An ordered monolayer of the amine C8H19N (R-NH2 → RNH2*, R = octyl) on unfunctionalized TiN(100) was studied in optB88-vdW on rev-vdW-DF2 geometries (remark: not checked against measurements; a small difference, which magnifies errors), where its reaction energy per added molecule (on going from 3.20 to 3.74 per nm², negative if favourable) equals -1.4 eV and its reaction energy per added molecule (on going from 3.74 to 4.48 per nm², negative if favourable) equals -1.6 eV. An inhibitor layer of trimethoxy(phenyl)silane (bound by SiPh(OMe)3 → SiC9H13O3* + ½ H2) on clean (110) surface of tungsten (1.48 nm² supercell) was studied in optB88-vdW//r2SCAN+rVV10 (remark: r2SCAN+rVV10 missed its lab check on layers' densities and losses), where its reaction energy per added molecule (from 0 to 0.7 per nm²) equals -3.15 eV. Within optB88-vdW//r2SCAN+rVV10, an inhibitor layer of (3-aminopropyl)triethoxysilane (bound by APTES + OH* → SiC9H22NO3* + H2O) on amorphous Al<sub>2</sub>O<sub>3</sub> film surface with an areal OH density of 7.2/nm² (1.11 nm² supercell) (remark: r2SCAN+rVV10 missed its lab check on layers' densities and losses; another form of the layer is likelier; one patch of a glass that a learned potential made; some protons have moved; the full layer is unfavourable at 200 °C and 100 Pa; the slab has a lower form) is found to have a reaction energy per added molecule (from 1.8 to 2.7 per nm²) of -0.60 eV and a reaction energy per added molecule (from 2.7 to 3.6 per nm²) of 1.19 eV. Within rev-vdW-DF2, an ordered monolayer of the phosphonic acid C11H26NO3P (R-PO(OH)2 → RPO3H* + ½ H2, R = 11-aminoundecyl) on pristine (0001) facet of Ru (remark: not checked against measurements; a small difference, which magnifies errors) is found to have a reaction energy per added molecule (on going from 3.17 to 3.97 per nm², negative if favourable) of -3.3 eV and a reaction energy per added molecule (on going from 3.97 to 4.54 per nm², negative if favourable) of -3.5 eV. An ordered monolayer of the phosphonic acid C4H11O3P (R-PO(OH)2 → RPO3H* + H*, R = butyl, H* on a surface anion) on clean monoclinic HfO<sub>2</sub>(-111) was studied in optB88-vdW on rev-vdW-DF2 geometries (remark: not checked against measurements; a small difference, which magnifies errors; at one density or more, a proton has passed between the heads, so the equation gives their average form; at one density or more, protons moved, so the layer isn't quite the equation's product), where its reaction energy per added molecule (on going from 2.29 to 4.58 per nm², negative if favourable) equals -2.3 eV. Within rev-vdW-DF2, an ordered monolayer of the carboxylic acid C13H26O2 (R-COOH → RCOO* + ½ H2, R = dodecyl) on pristine (100) facet of Cu (remark: not checked against measurements; a small difference, which magnifies errors) is found to have a reaction energy per added molecule (on going from 3.94 to 4.51 per nm², negative if favourable) of -1.9 eV and a reaction energy per added molecule (on going from 4.51 to 5.26 per nm², negative if favourable) of -1.8 eV. An ordered monolayer of the aminosilane C22H49NSi (O-H* + R-SiMe2(NMe2) → O-SiMe2R* + HNMe2, R = octadecyl) on SiO<sub>2</sub>(0001) (α-quartz, 9.7 geminal SiOH/nm²) was studied in BEEF-vdW on rev-vdW-DF2 geometries (remark: not checked against measurements; a small difference, which magnifies errors), where its reaction energy per added molecule (on going from 1.95 to 2.44 per nm², negative if favourable) equals -0.9 eV and its reaction energy per added molecule (on going from 2.44 to 3.25 per nm², negative if favourable) equals 1.1 eV.